Relaxed structures from a DFT study of these cases:
- HfCl4 adsorbed on a full inhibitor layer of octylphosphonic acid (bound by OctPO3H2 + NH2* → PC8H18O3* + NH3; 4.3 per nm²) on amorphous Si3N4 with 4.3 NH2 and 4.3 NH per nm²
- the reaction [C8H17O3P]H* + HfCl4 → [C8H17O3P]HfCl3* + HCl at a full inhibitor layer of octylphosphonic acid (bound by OctPO3H2 + NH2* → PC8H18O3* + NH3; 4.3 per nm²) on amorphous Si3N4 with 4.3 NH2 and 4.3 NH per nm²
- the reaction N-H* + HfCl4 → N-HfCl3* + HCl at a full inhibitor layer of octylphosphonic acid (bound by OctPO3H2 + NH2* → PC8H18O3* + NH3; 4.3 per nm²) on amorphous Si3N4 with 4.3 NH2 and 4.3 NH per nm²
- HfCl4 adsorbed on a full inhibitor layer of octylphosphonic acid (bound by OctPO3H2 + NH2* → PC8H18O3* + NH3; 4.3 per nm²), less one molecule per cell, on amorphous Si3N4 with 4.3 NH2 and 4.3 NH per nm²
- the reaction [C8H17O3P]H* + HfCl4 → [C8H17O3P]HfCl3* + HCl at a full inhibitor layer of octylphosphonic acid (bound by OctPO3H2 + NH2* → PC8H18O3* + NH3; 4.3 per nm²), less one molecule per cell, on amorphous Si3N4 with 4.3 NH2 and 4.3 NH per nm²
- the reaction N-H* + HfCl4 → N-HfCl3* + HCl at a full inhibitor layer of octylphosphonic acid (bound by OctPO3H2 + NH2* → PC8H18O3* + NH3; 4.3 per nm²), less one molecule per cell, on amorphous Si3N4 with 4.3 NH2 and 4.3 NH per nm²

They can include metastable forms and reference structures, such as a clean host or a free molecule. Learned potentials proposed many of the starting structures, and made any amorphous part.

A slab (C32Cl4H92HfN42O12P4Si31), relaxed in r2SCAN+rVV10 with the first 39 atoms held:
218
Lattice="10.7284 0 0 0.5929 10.8538 0 0 0 35" pbc="T T F"
H 2.188 4.547 6
H 5.754 2.33 6.18
H 10.494 4.261 6.169
H 3.997 7.335 6.398
H 6.981 8.052 6.418
H 3.483 2.948 6.589
H 6.258 10.457 6.727
H 5.228 4.859 6.786
Si 1.007 4.577 6.898
H 1.956 8.568 7.009
H 10.335 1.802 7.178
N 3.734 6.919 7.282
Si 5.192 1.868 7.478
N 3.711 2.662 7.536
N 8.811 6.255 7.483
H 2.967 10.382 7.474
N 5.474 0.144 7.553
H 8.732 0.884 7.606
H 11.187 8.916 7.608
N 0.959 6.191 7.706
Si 7.428 7.49 7.714
N 8.138 0.096 7.828
Si 4.791 5.75 7.882
Si 2.231 7.385 7.867
N 10.335 8.554 8.019
N 1.193 3.546 8.275
Si 10.277 6.88 8.401
N 3.258 10.443 8.433
Si 10.619 2.415 8.501
N 6.178 6.616 8.522
Si 6.697 0.455 8.707
N 6.376 2.136 8.839
Si 2.889 3.427 8.774
Si 9.291 9.658 8.783
Si 8.696 4.95 8.914
N 7.897 8.588 8.904
N 9.094 3.269 8.985
N 3.942 4.813 9.137
N 2.371 7.853 9.543
Si 2.255 0.791 9.619
N 0.536 1.144 9.56
Si 3.485 9.255 9.627
Si 7.486 3.037 9.848
N 9.801 5.962 9.793
N 7.275 4.747 9.887
N 3.08 2.254 9.991
N 4.979 8.649 10.031
Si 6.637 8.917 10.035
Si 6.419 6.201 10.215
N 7.099 10.53 10.334
N 9.633 10.534 10.312
Si 3.944 5.07 10.834
N 3.378 10.535 10.821
Si 10.494 0.315 10.894
Si 1.984 7.036 11.08
N 7.022 7.595 11.1
N 5.002 6.289 11.213
N 2.306 5.326 11.258
N 7.75 2.493 11.482
Si 10.029 5.754 11.464
Si 8.408 10.332 11.505
Si 3.665 2.456 11.613
Si 4.723 7.931 11.643
N 0.926 9.717 11.609
N 4.671 3.786 11.652
N 0.398 7.063 11.729
N 10.533 4.134 11.86
N 3.026 7.976 12.122
N 4.738 1.243 12.152
N 10.469 1.388 12.275
Si 9.4 2.803 12.327
Si 10.609 8.568 12.322
N 8.954 8.852 12.343
Si 4.378 10.704 12.256
Si 1.458 4.263 12.369
Si 6.426 1.736 12.522
N 8.742 6.051 12.543
Si 7.9 7.505 12.543
N 2.218 2.712 12.555
H 4.804 4.131 12.616
N 5.236 9.272 12.634
Si 2.188 9.382 12.712
N 7.36 0.363 12.867
Si 1.28 1.417 13.198
H 8.547 5.312 13.22
N 2.905 10.834 13.3
H 5.447 9.157 13.625
N 0.893 8.697 13.845
H 7.956 10.808 13.791
O 6.195 2.584 13.914
N 8.965 3.316 13.893
O 1.483 4.989 13.878
O 7.003 7.56 13.9
O 4.036 5.157 14.026
H 1.095 7.818 14.312
H 8.195 2.895 14.389
H 9.737 3.529 14.512
H 0.665 9.42 14.592
O 0.871 1.811 14.743
P 2.788 5.105 14.821
H 2.782 7.415 15.179
H 8.985 9.344 15.228
O 4.121 1.937 15.303
P 5.64 2.008 15.332
H 9.336 7.614 15.306
P 7.043 7.929 15.464
O 6.086 9.171 15.536
O 6.322 0.69 15.591
H 3.304 3.132 15.589
H 6.441 10.143 15.599
O 2.692 3.926 15.832
C 2.517 6.567 15.819
C 8.747 8.42 15.764
O 11.273 10.511 15.753
H 5.906 4.269 15.936
P 0.747 0.883 16.033
H 2.968 1.026 16.041
H 1.462 6.653 16.107
H 7.311 3.306 16.34
O 6.619 6.79 16.285
C 6.216 3.324 16.395
O 2.202 0.582 16.51
H 10.043 2.618 16.652
H 4.447 6.342 16.756
H 3.724 8.73 16.918
C 3.427 6.606 17.051
C 10.656 1.928 17.241
C 9.123 8.559 17.24
H 8.731 10.671 17.222
H 10.216 8.596 17.294
H 10.933 4.693 17.712
C 3.447 7.993 17.68
H 9.953 1.283 17.771
H 1.801 2.883 17.79
H 3.09 5.858 17.776
H 8.798 7.668 17.787
C 5.788 3.274 17.86
H 4.71 3.455 17.936
C 8.576 9.823 17.897
H 2.437 8.268 18.017
H 7.491 9.746 18.041
H 6.436 5.302 18.149
C 0.815 2.704 18.222
H 5.976 2.28 18.284
H 5.429 7.853 18.482
C 10.934 4.048 18.603
H 7.632 4.097 18.561
C 6.562 4.332 18.641
H 4.713 10.228 18.72
C 4.423 8.1 18.843
H 9.882 3.92 18.887
H 0.783 6.757 19.049
H 10.355 10.102 19.043
H 0.977 2.094 19.117
H 8.356 1.372 19.186
C 9.271 10.092 19.222
H 2.038 4.668 19.536
C 4.421 9.486 19.474
H 4.175 7.351 19.607
C 0.961 4.726 19.735
H 3.394 9.747 19.766
C 8.286 0.542 19.903
H 9.097 9.255 19.91
C 0.58 6.182 19.963
C 6.196 4.443 20.111
H 10.227 6.264 20.136
H 7.234 0.506 20.208
H 5.153 4.767 20.21
H 6.985 6.416 20.421
H 1.198 8.823 20.399
H 6.365 9.403 20.405
H 4.948 0.893 20.631
H 6.256 3.454 20.586
H 0.799 4.159 20.66
H 8.152 5.13 20.656
C 5.325 9.609 20.692
H 10.221 0.829 20.79
C 7.109 5.414 20.849
H 8.933 2.977 21.009
H 2.412 6.698 20.966
C 9.169 0.847 21.107
C 1.332 6.81 21.13
C 1.003 8.283 21.333
C 4.643 0.125 21.352
H 5.06 8.833 21.423
H 10.657 8.385 21.521
H 3.593 0.337 21.585
H 9.07 0.041 21.847
C 8.871 2.185 21.765
H 8.154 7.919 21.761
Cl 3.339 3.416 22.015
H 1.109 6.254 22.05
H 7.836 2.191 22.125
H 2.861 8.865 22.289
C 6.89 5.446 22.357
H 7.116 10.829 22.431
C 1.784 8.926 22.469
C 5.478 0.239 22.619
H 10.853 2.537 22.555
H 5.902 5.87 22.58
H 1.527 9.982 22.584
H 6.869 4.415 22.729
C 7.964 7.719 22.818
C 9.818 2.499 22.914
H 8.946 5.802 22.872
H 5.47 1.257 23.021
C 7.963 6.225 23.117
H 6.998 8.165 23.065
H 9.592 3.46 23.38
H 8.73 8.241 23.395
H 1.579 8.429 23.42
H 5.699 10.424 23.399
H 9.769 1.729 23.689
H 7.824 6.073 24.192
Hf 3.029 3.163 24.275
Cl 2.328 1.016 24.728
Cl 1.452 4.686 24.98
Cl 5.026 3.579 25.344

A slab (C32H92N42O12P4Si31), relaxed in r2SCAN+rVV10 with the first 39 atoms held:
213
Lattice="10.7284 0 0 0.5929 10.8538 0 0 0 32.5" pbc="T T F"
H 2.188 4.547 6
H 5.754 2.33 6.18
H 10.494 4.261 6.169
H 3.997 7.335 6.398
H 6.981 8.052 6.418
H 3.483 2.948 6.589
H 6.258 10.457 6.727
H 5.228 4.859 6.786
Si 1.007 4.577 6.898
H 1.956 8.568 7.009
H 10.335 1.802 7.179
N 3.734 6.919 7.282
Si 5.192 1.868 7.478
N 3.711 2.662 7.536
N 8.811 6.255 7.483
H 2.967 10.382 7.474
N 5.474 0.144 7.553
H 8.732 0.884 7.606
H 11.187 8.916 7.608
N 0.959 6.191 7.706
Si 7.428 7.49 7.714
N 8.138 0.096 7.828
Si 4.791 5.75 7.882
Si 2.231 7.385 7.867
N 10.335 8.554 8.019
N 1.193 3.546 8.275
Si 10.277 6.88 8.401
N 3.258 10.443 8.433
Si 10.619 2.415 8.501
N 6.178 6.616 8.522
Si 6.697 0.455 8.707
N 6.376 2.136 8.839
Si 2.889 3.427 8.774
Si 9.291 9.658 8.783
Si 8.696 4.95 8.914
N 7.897 8.588 8.904
N 9.094 3.269 8.985
N 3.942 4.813 9.137
N 2.371 7.853 9.543
Si 2.268 0.793 9.616
N 0.554 1.154 9.555
Si 3.491 9.253 9.624
N 9.794 5.971 9.796
Si 7.482 3.035 9.855
N 7.276 4.748 9.892
N 3.09 2.258 9.992
N 4.981 8.635 10.023
Si 6.636 8.923 10.036
Si 6.42 6.201 10.221
N 7.101 10.535 10.322
N 9.642 10.58 10.284
Si 3.944 5.064 10.836
N 3.404 10.537 10.812
Si 10.506 0.328 10.878
Si 1.996 7.033 11.085
N 6.997 7.605 11.124
N 5.004 6.277 11.231
N 2.312 5.318 11.286
N 7.736 2.487 11.494
Si 10.025 5.753 11.465
Si 8.425 10.366 11.475
Si 3.666 2.448 11.616
Si 4.745 7.93 11.647
N 0.953 9.72 11.57
N 4.67 3.78 11.652
N 0.414 7.054 11.739
N 10.518 4.123 11.834
N 3.039 7.975 12.127
N 4.743 1.244 12.154
N 8.994 8.87 12.227
N 10.461 1.387 12.264
Si 9.38 2.799 12.341
Si 1.434 4.231 12.349
Si 10.631 8.581 12.279
Si 4.388 10.707 12.254
Si 6.433 1.712 12.546
N 8.734 6.063 12.537
Si 7.958 7.552 12.523
N 2.21 2.696 12.551
H 4.852 4.091 12.61
N 5.259 9.286 12.613
Si 2.198 9.386 12.699
N 7.382 0.348 12.866
Si 1.265 1.399 13.187
H 8.58 5.387 13.288
N 2.908 10.833 13.28
H 5.581 9.199 13.569
H 7.846 10.705 13.743
N 0.873 8.732 13.831
N 8.935 3.303 13.892
O 1.383 4.887 13.9
O 6.166 2.532 13.959
O 7.301 7.872 13.982
O 3.891 5.016 14.172
H 8.039 3.134 14.32
H 1.052 7.853 14.307
H 4.665 6.158 14.458
H 9.643 3.576 14.556
H 0.613 9.443 14.574
O 0.819 1.725 14.734
O 5.101 7.072 14.691
P 2.595 4.966 14.931
P 6.595 7.052 15.157
H 2.604 7.278 15.243
O 5.91 0.345 15.275
P 5.523 1.782 15.267
O 4.001 1.987 15.257
O 7.209 5.727 15.373
H 3.247 3.008 15.634
H 2.997 0.879 15.849
O 2.535 3.79 15.918
C 2.278 6.449 15.879
O 11.194 10.487 15.866
P 0.798 0.785 16.023
H 1.201 6.541 16.058
H 8.308 9.486 16.221
O 2.271 0.309 16.253
H 6.193 3.82 16.262
H 5.938 9.011 16.276
C 6.616 8.189 16.53
H 7.307 2.51 16.616
C 6.242 2.772 16.576
H 0.505 2.933 16.902
H 3.585 8.596 16.939
C 7.952 8.78 16.975
H 4.073 6.176 17.058
H 8.715 8.002 17.086
C 3.05 6.539 17.199
C 0.369 1.941 17.338
H 6.155 7.632 17.355
H 10.037 1.817 17.57
C 3.082 7.979 17.693
H 2.059 8.372 17.754
C 5.593 2.549 17.942
H 4.544 2.867 17.904
H 2.586 5.88 17.939
H 6.24 5.176 17.97
H 8.516 0.267 18.059
H 5.587 1.478 18.174
H 6.852 10.152 18.182
H 2.26 1.521 18.283
H 8.401 6.138 18.329
C 7.729 9.503 18.299
H 4.453 10.131 18.545
C 1.253 1.817 18.585
H 10.626 7.315 18.564
H 1.671 3.905 18.66
C 8.885 10.351 18.807
H 9.796 9.746 18.9
H 7.391 3.079 18.987
C 6.321 3.309 19.05
C 6.107 4.82 18.998
H 4.765 7.687 19.011
C 3.776 8.163 19.035
H 7.452 8.764 19.063
H 0.88 1.016 19.23
H 8.92 4.737 19.238
H 5.065 5.03 19.269
C 8.465 5.73 19.346
C 1.363 3.12 19.363
H 0.536 5.893 19.393
C 3.942 9.64 19.381
H 2.951 10.107 19.436
C 10.738 6.839 19.542
H 0.387 3.421 19.761
H 3.209 7.642 19.816
H 9.176 1.893 19.869
C 7.051 5.606 19.908
H 6.986 0.666 20.043
H 5.988 2.939 20.026
C 7.949 0.15 20.143
H 3.322 2.628 20.077
H 6.652 6.617 20.059
C 9.379 6.611 20.19
H 0.649 7.482 20.152
H 2.966 5.098 20.344
H 8.889 7.577 20.359
C 2.388 3.038 20.487
C 8.984 1.145 20.649
H 4.384 0.114 20.725
H 5.65 9.352 20.66
C 4.702 9.906 20.675
H 9.94 0.635 20.821
H 7.082 5.142 20.903
H 8.383 10.225 20.9
C 2.691 4.384 21.132
H 2.054 2.322 21.249
H 9.508 6.161 21.182
H 9.596 3.727 21.583
H 1.784 4.788 21.601
H 4.677 3.801 21.708
H 7.561 2.296 21.771
H 4.614 6.275 21.785
C 8.554 1.859 21.925
H 3.605 8.501 21.888
C 3.929 9.544 21.938
H 3.013 10.147 21.981
C 3.818 4.319 22.155
C 9.527 2.951 22.35
H 10.532 2.548 22.501
C 4.274 5.687 22.646
H 8.441 1.124 22.73
H 3.506 3.705 23.009
H 3.418 6.228 23.067
H 5.662 9.155 23.176
C 4.751 9.759 23.202
H 9.216 3.432 23.28
H 6.258 5.078 23.272
H 5.056 10.804 23.298
C 5.388 5.601 23.68
H 5.716 6.59 24.004
H 4.196 9.487 24.101
H 5.06 5.05 24.564

A slab (C32Cl4H92HfN42O12P4Si31), relaxed in r2SCAN+rVV10 with the first 39 atoms held:
218
Lattice="10.7284 0 0 0.5929 10.8538 0 0 0 35" pbc="T T F"
H 2.188 4.547 6
H 5.754 2.33 6.18
H 10.494 4.261 6.169
H 3.997 7.335 6.398
H 6.981 8.052 6.418
H 3.483 2.948 6.589
H 6.258 10.457 6.727
H 5.228 4.859 6.786
Si 1.007 4.577 6.898
H 1.956 8.568 7.009
H 10.335 1.802 7.178
N 3.734 6.919 7.282
Si 5.192 1.868 7.478
N 3.711 2.662 7.536
N 8.811 6.255 7.483
H 2.967 10.382 7.474
N 5.474 0.144 7.553
H 8.732 0.884 7.606
H 11.187 8.916 7.608
N 0.959 6.191 7.706
Si 7.428 7.49 7.714
N 8.138 0.096 7.828
Si 4.791 5.75 7.882
Si 2.231 7.385 7.867
N 10.335 8.554 8.019
N 1.193 3.546 8.275
Si 10.277 6.88 8.401
N 3.258 10.443 8.433
Si 10.619 2.415 8.501
N 6.178 6.616 8.522
Si 6.697 0.455 8.707
N 6.376 2.136 8.839
Si 2.889 3.427 8.774
Si 9.291 9.658 8.783
Si 8.696 4.95 8.914
N 7.897 8.588 8.904
N 9.094 3.269 8.985
N 3.942 4.813 9.137
N 2.371 7.853 9.543
Si 2.262 0.795 9.615
N 0.551 1.184 9.587
Si 3.517 9.24 9.64
N 9.811 5.96 9.79
Si 7.487 3.036 9.86
N 7.288 4.756 9.91
N 3.069 2.274 10.011
Si 6.616 8.927 10.043
N 4.987 8.624 10.074
Si 6.401 6.206 10.2
N 7.115 10.536 10.316
N 9.656 10.616 10.283
Si 3.932 5.066 10.82
N 3.397 10.545 10.807
Si 10.505 0.373 10.918
N 4.988 6.273 11.145
Si 2.022 7.045 11.087
N 6.984 7.599 11.141
N 2.308 5.322 11.304
N 7.736 2.512 11.514
Si 10.054 5.777 11.454
Si 8.439 10.386 11.458
Si 3.636 2.467 11.64
N 0.975 9.764 11.573
N 4.638 3.799 11.675
N 0.424 7.074 11.733
Si 4.819 7.867 11.829
N 10.507 4.153 11.879
N 4.762 1.281 12.11
N 3.064 7.987 12.115
N 9.049 8.894 12.212
Si 4.421 10.738 12.196
Si 10.687 8.608 12.298
N 10.45 1.408 12.358
Si 9.391 2.846 12.43
Si 1.43 4.251 12.388
Si 6.441 1.718 12.535
Si 8.006 7.611 12.475
N 2.172 2.703 12.599
H 4.872 4.1 12.619
H 8.103 5.31 12.642
N 8.757 6.086 12.554
N 5.316 9.374 12.574
Si 2.251 9.403 12.659
N 7.394 0.355 12.858
Si 1.28 1.375 13.283
N 2.969 10.835 13.273
H 5.707 9.445 13.505
O 5.053 7.039 13.624
H 7.854 10.681 13.714
N 0.982 8.706 13.791
O 1.412 4.967 13.919
O 7.283 8.008 13.912
O 6.182 2.458 14.017
N 8.896 3.369 13.984
H 4.224 5.855 13.96
H 1.173 7.792 14.191
H 8.154 2.75 14.326
O 3.892 4.967 14.31
P 6.25 7.048 14.591
H 0.761 9.329 14.634
O 3.808 2.003 14.736
O 6.899 5.677 14.682
O 0.886 1.409 14.901
O 5.498 0.202 15.037
P 5.271 1.671 15.11
P 2.517 4.923 15.061
H 3.11 0.049 15.265
H 3.283 2.728 15.287
Hf 8.774 4.944 15.371
Cl 9.74 7.112 15.441
H 9.409 1.481 15.499
H 2.87 7.214 15.574
O 2.518 3.686 15.888
H 5.013 8.519 15.928
O 0.842 10.042 15.995
P 1.145 0.366 16.111
Cl 8.46 0.837 16.092
C 2.332 6.391 16.062
H 1.276 6.66 16.109
C 5.788 7.775 16.148
O 3.26 10.808 16.129
H 7.285 9.292 16.352
H 5.29 3.521 16.552
C 5.573 2.472 16.674
H 5.33 6.972 16.736
Cl 10.5 4.145 16.774
H 6.639 2.451 16.885
C 6.934 8.429 16.922
H 7.769 7.737 17.017
Cl 7.51 4.938 17.414
H 3.88 5.743 17.44
H 1.495 2.223 17.467
C 2.862 6.147 17.477
C 0.943 1.291 17.61
H 4.939 0.72 17.749
H 10.618 1.561 17.703
H 3.729 1.984 17.689
C 4.8 1.802 17.816
H 2.254 5.364 17.938
H 3.406 8.204 17.86
C 2.834 7.4 18.34
C 6.517 8.867 18.319
H 5.598 9.464 18.27
H 1.803 7.769 18.414
H 7.784 10.593 18.393
H 2.449 0.206 18.723
H 5.207 4.407 18.808
C 1.426 0.569 18.869
H 6.284 7.983 18.926
H 8.569 9.117 18.905
C 7.627 9.677 18.976
H 1.397 10.544 19.069
C 5.245 2.281 19.197
H 6.333 2.176 19.278
H 3.736 3.767 19.515
C 4.83 3.702 19.556
H 4.409 6.709 19.627
H 1.893 2.467 19.724
C 3.397 7.124 19.728
H 4.815 1.608 19.948
C 1.4 1.541 20.045
H 4.036 9.131 20.103
H 2.797 6.339 20.203
H 8.097 0.9 20.295
H 0.364 1.82 20.274
H 6.925 5.413 20.298
C 7.372 10.059 20.426
H 7.425 3.758 20.542
H 6.419 10.595 20.502
C 3.456 8.357 20.618
H 2.446 8.768 20.742
C 5.328 4.126 20.939
C 7.899 0.073 20.99
H 3.075 0.617 21.017
C 6.792 4.549 20.962
H 7.261 9.155 21.038
H 9.419 10.34 21.029
C 2.103 1.042 21.3
H 4.721 4.958 21.314
H 5.175 3.299 21.645
H 1.539 0.221 21.759
H 2.738 3.03 21.785
H 8.816 6.318 21.752
H 9.405 4.669 21.927
H 5.058 7.634 21.861
C 4.071 8.1 21.99
H 9.036 2.278 22.237
H 6.719 1.293 22.302
C 2.334 2.158 22.314
C 7.608 0.654 22.367
C 7.29 4.905 22.356
C 8.726 5.411 22.355
H 3.038 6.253 22.433
H 4.253 9.059 22.491
H 1.376 2.481 22.74
H 6.631 5.668 22.788
C 8.781 1.458 22.913
C 3.217 7.225 22.903
H 9.669 0.829 23.018
H 4.233 1.414 22.975
H 7.202 4.027 23.007
H 2.231 7.691 23.019
H 7.946 10.699 23.062
C 3.301 1.781 23.427
H 9.076 5.642 23.363
H 3.951 3.8 23.753
H 8.561 1.891 23.891
H 2.9 0.942 24.009
H 4.817 6.511 24.18
C 3.85 7.012 24.271
C 3.627 2.944 24.356
H 4.02 7.966 24.778
H 5.635 2.317 24.868
H 2.715 3.264 24.871
H 3.219 6.397 24.916
C 4.708 2.603 25.372
H 4.406 1.763 26.003
H 4.93 3.449 26.025

A slab (C32H92N42O12P4Si31), relaxed in r2SCAN+rVV10 with the first 39 atoms held:
213
Lattice="10.7284 0 0 0.5929 10.8538 0 0 0 32.5" pbc="T T F"
H 2.188 4.547 6
H 5.754 2.33 6.18
H 10.494 4.261 6.169
H 3.997 7.335 6.398
H 6.981 8.052 6.418
H 3.483 2.948 6.589
H 6.258 10.457 6.727
H 5.228 4.859 6.786
Si 1.007 4.577 6.898
H 1.956 8.568 7.009
H 10.335 1.802 7.179
N 3.734 6.919 7.282
Si 5.192 1.868 7.478
N 3.711 2.662 7.536
N 8.811 6.255 7.483
H 2.967 10.382 7.474
N 5.474 0.144 7.553
H 8.732 0.884 7.606
H 11.187 8.916 7.608
N 0.959 6.191 7.706
Si 7.428 7.49 7.714
N 8.138 0.096 7.828
Si 4.791 5.75 7.882
Si 2.231 7.385 7.867
N 10.335 8.554 8.019
N 1.193 3.546 8.275
Si 10.277 6.88 8.401
N 3.258 10.443 8.433
Si 10.619 2.415 8.501
N 6.178 6.616 8.522
Si 6.697 0.455 8.707
N 6.376 2.136 8.839
Si 2.889 3.427 8.774
Si 9.291 9.658 8.783
Si 8.696 4.95 8.914
N 7.897 8.588 8.904
N 9.094 3.269 8.985
N 3.942 4.813 9.137
N 2.371 7.853 9.543
N 0.556 1.16 9.55
Si 2.268 0.79 9.608
Si 3.528 9.238 9.646
Si 7.479 3.044 9.843
N 9.798 5.972 9.793
N 7.277 4.755 9.891
N 3.077 2.266 10.001
N 4.989 8.626 10.113
Si 6.62 8.919 10.059
Si 6.404 6.211 10.214
N 7.11 10.539 10.324
N 9.648 10.592 10.279
Si 3.945 5.073 10.816
N 3.397 10.548 10.814
Si 10.512 0.337 10.868
Si 2.033 7.058 11.094
N 4.987 6.281 11.165
N 6.999 7.595 11.155
N 2.328 5.334 11.309
N 7.738 2.5 11.486
Si 10.051 5.766 11.452
Si 8.431 10.375 11.467
Si 3.659 2.47 11.617
N 4.674 3.789 11.633
N 0.967 9.738 11.558
N 0.436 7.068 11.724
N 10.528 4.129 11.818
Si 4.82 7.857 11.907
N 4.744 1.281 12.163
N 3.048 7.998 12.163
N 9.018 8.887 12.222
Si 4.393 10.739 12.224
N 10.465 1.401 12.256
Si 9.387 2.812 12.319
Si 1.435 4.25 12.345
Si 10.653 8.593 12.261
Si 6.439 1.722 12.516
N 8.783 6.076 12.549
Si 8.005 7.559 12.506
N 2.213 2.722 12.577
H 4.946 4.089 12.566
N 5.306 9.388 12.623
Si 2.212 9.414 12.687
N 7.389 0.365 12.864
Si 1.261 1.414 13.184
N 2.321 0.011 13.281
H 8.613 5.375 13.271
H 5.726 9.441 13.543
O 5.074 7.043 13.656
H 7.89 10.724 13.743
N 0.878 8.757 13.817
O 6.179 2.572 13.937
N 8.952 3.33 13.878
O 1.35 4.931 13.895
H 4.274 5.885 13.969
O 7.353 7.883 13.977
H 8.075 3.107 14.318
O 3.837 4.999 14.274
H 1.07 7.88 14.287
H 9.686 3.518 14.545
H 0.585 9.454 14.554
O 0.788 1.719 14.738
P 6.223 7.072 14.734
P 2.47 4.974 15.01
P 5.559 1.875 15.25
O 3.99 1.996 15.191
O 6.653 5.738 15.19
O 5.927 0.445 15.337
H 2.665 7.314 15.31
H 3.463 2.827 15.503
H 5.285 9.067 15.709
H 2.898 0.816 15.859
O 2.447 3.808 15.941
C 2.189 6.512 15.888
H 1.11 6.698 15.912
O 11.116 10.486 15.857
P 0.711 0.787 16.023
C 5.81 8.18 16.08
H 6.003 3.978 16.214
H 7.67 9.249 16.197
O 2.185 0.303 16.307
C 6.142 2.946 16.549
H 7.227 2.785 16.607
H 5.13 7.637 16.741
C 7.068 8.608 16.845
H 0.55 2.912 16.964
H 7.673 7.727 17.084
C 0.246 1.929 17.331
H 3.776 6.154 17.31
C 2.74 6.513 17.314
H 3.181 8.624 17.298
H 9.883 1.914 17.415
C 5.497 2.664 17.907
H 4.436 2.943 17.875
H 2.18 5.791 17.917
C 2.668 7.899 17.94
H 5.978 10.127 17.893
H 6.196 5.326 18.001
H 1.624 8.234 17.976
H 8.33 10.794 18.002
H 5.535 1.589 18.112
C 6.737 9.369 18.121
H 1.9 1.175 18.491
C 0.938 1.658 18.676
H 8.335 6.343 18.666
C 7.96 10.052 18.721
H 1.653 3.669 18.772
H 8.771 9.321 18.84
H 6.289 8.689 18.857
H 7.269 3.2 18.991
C 6.196 3.422 19.033
C 5.974 4.931 19.001
H 4.909 5.121 19.183
H 3.845 9.997 19.224
H 0.35 0.956 19.273
H 10.542 7.444 19.274
H 4.3 7.547 19.29
C 3.275 7.939 19.335
C 1.205 2.94 19.458
H 8.741 4.852 19.49
C 8.28 5.837 19.638
H 8.528 1.442 19.786
H 0.265 3.38 19.812
C 3.312 9.344 19.924
H 6.204 0.512 19.969
H 5.844 3.039 19.997
C 6.815 5.683 20.032
H 0.323 5.929 20.021
H 2.72 7.26 19.992
H 2.29 9.739 19.989
C 7.684 10.725 20.06
H 3.057 2.21 20.244
H 6.394 6.684 20.187
C 10.526 6.87 20.205
H 2.944 4.72 20.52
C 8.259 0.711 20.56
C 2.163 2.725 20.623
H 9.143 0.072 20.688
C 9.094 6.622 20.658
H 8.597 7.582 20.846
H 7.426 9.966 20.81
H 11.096 7.431 20.949
H 6.746 5.174 21.002
H 4.951 8.912 21.248
C 2.597 4.022 21.295
C 3.975 9.414 21.296
H 1.717 2.049 21.363
H 9.19 3.202 21.487
H 9.091 6.086 21.615
H 4.186 10.46 21.55
H 7.028 1.995 21.766
H 4.537 3.283 21.836
H 1.734 4.505 21.771
C 7.974 1.448 21.863
H 4.553 5.785 22.061
C 9.083 2.42 22.244
H 2.875 7.768 22.153
H 10.045 1.907 22.324
C 3.711 3.827 22.314
C 3.146 8.795 22.416
H 2.202 9.348 22.504
H 7.821 0.72 22.666
C 4.25 5.131 22.888
H 3.361 3.183 23.13
H 8.885 2.909 23.2
H 6.244 4.396 23.315
H 3.448 5.66 23.414
H 4.795 8.208 23.688
C 5.429 4.913 23.827
C 3.876 8.797 23.751
H 4.155 9.812 24.044
H 5.821 5.857 24.209
H 3.264 8.374 24.55
H 5.139 4.301 24.684
